## Sc2NbMo2C4H [R-3m]
PBEsol results
remark: the magnetic order is undecided
highest magnetic moment on any atom: 0.05 Bohr magnetons
J_s: 0.04 T
magnitude of the spin polarization at the Fermi level: 25 %
FM stabilisation energy against the most favourable competing order: 3 meV per magnetic atom

## BaCuOSe [Cmme]
r2SCAN results
remark: the magnetic order is undecided
highest magnetic moment on any atom: 0.45 Bohr magnetons
J_s: 0.06 T
magnitude of the spin polarization at the Fermi level: 16 %
FM stabilisation energy against the most favourable competing order: 3 meV per magnetic atom

## LaMoO3 [Pnma]
r²SCAN+U results
highest magnetic moment on any atom: 1.67 Bohr magnetons
J_s: 0.00 T
FM stabilisation energy against the most favourable competing order: -89.4 meV per magnetic atom

## Ni2S3Te [P-3m1]
r²SCAN+rVV10 results
highest magnetic moment on any atom: 0.41 Bohr magnetons
J_s: 0.00 T
magnitude of the spin polarization at the Fermi level: 0.00 %
FM stabilisation energy against the most favourable competing order: -5 meV per magnetic atom

## B4MgMn [Pbam]
HSE06 results
remark: the magnetic order is undecided
highest magnetic moment on any atom: 1.99 Bohr magnetons
J_s: 0.00 T

## NiMnF6 [R-3]
r²SCAN+U results
highest magnetic moment on any atom: 2.56 Bohr magnetons
J_s: 0.64 T
FM stabilisation energy against the most favourable competing order: 5 meV per magnetic atom
experiment: saturation moment per atom 0.569 μB (LiSbF6 type, 4.2 K, magnetization vs 1/H)

## Cr12O19 [R-3]
r²SCAN+U results
highest magnetic moment on any atom: 2.41 Bohr magnetons
J_s: 0.00 T
FM stabilisation energy against the most favourable competing order: -41.5 meV per magnetic atom

## TiV2O6 [P42/m]
r²SCAN+U results
highest magnetic moment on any atom: 0.79 Bohr magnetons
J_s: 0.26 T
FM stabilisation energy against the most favourable competing order: 2 meV per magnetic atom

## K3MoO4 [P21/c]
r²SCAN+U results
remark: the magnetic order is undecided
highest magnetic moment on any atom: 0.39 Bohr magnetons
J_s: 0.08 T
FM stabilisation energy against the most favourable competing order: 0.0 meV per magnetic atom

## NiAs-type NiTe [P63/mmc]
r2SCAN results
remark: the magnetic order is undecided
highest magnetic moment on any atom: 0.46 Bohr magnetons
J_s: 0.00 T
magnitude of the spin polarization at the Fermi level: 0.00 %
FM stabilisation energy against the most favourable competing order: -2 meV per magnetic atom

## Bi2Ni2O7 [R-3m]
r²SCAN+U results
highest magnetic moment on any atom: 1.65 Bohr magnetons
J_s: 0.28 T
magnitude of the spin polarization at the Fermi level: 39 %
FM stabilisation energy against the most favourable competing order: 10 meV per magnetic atom

## Mg4O5V [R-3m]
r²SCAN+U results
highest magnetic moment on any atom: 2.18 Bohr magnetons
J_s: 0.00 T
FM stabilisation energy against the most favourable competing order: -318 meV per magnetic atom

## F10K4Ni3 [I4/mmm]
r²SCAN+U results
highest magnetic moment on any atom: 1.74 Bohr magnetons
J_s: 0.00 T
FM stabilisation energy against the most favourable competing order: -64 meV per magnetic atom

## B4HfV [Pbam]
HSE06 results
highest magnetic moment on any atom: 0.61 Bohr magnetons
J_s: 0.15 T

## Ba2N [I4/mcm]
r²SCAN+rVV10 results
remark: the magnetic order is undecided
highest magnetic moment on any atom: 0.03 Bohr magnetons
J_s: 0.08 T
magnitude of the spin polarization at the Fermi level: 3 %

## S3SrTa [Pnma]
r2SCAN results
highest magnetic moment on any atom: 0.30 Bohr magnetons
J_s: 0.00 T
magnitude of the spin polarization at the Fermi level: 0.00 %
FM stabilisation energy against the most favourable competing order: -5 meV per magnetic atom